First-principles data

Task: estimate the r2SCAN+rVV10 result for hexagonal Ti3AlC2 (0001) on hexagonal Ti2AlC (0001).
Answer: work per unit area to separate the interface into two free surfaces 4.71 J/m2, minimum atom–atom distance between film and substrate 2.87 Å and junction contact potential -0.449 eV

Q: What does r2SCAN+rVV10 give for trigonal PbSb2O6 (11-20) on rhombohedral Al2O3 (01-12), lattice match 2?
A: The work per unit area to separate the interface into two free surfaces is 1.57 J/m2, the minimum atom–atom distance between film and substrate is 1.83 Å and the interface dipole Δ is 0.133 eV.